Calculated properties

La₂Sc₂HfZrPt₄ (No. 21), under +2.25% shear between [100] and [001] by r2SCAN meta-GGA → density of states N(E) averaged over approximately EF ± 0.2 eV 0.784 states/eV per atom, strain energy Es 1.837 meV/atom, shearing stress 1.124 GPa
Au₂In₂Sb (No. 164), ε_biax = +2% in the (0001) plane by DFT-LDA → density of states N(E) averaged over approximately EF ± 0.2 eV 0.415 states/eV per atom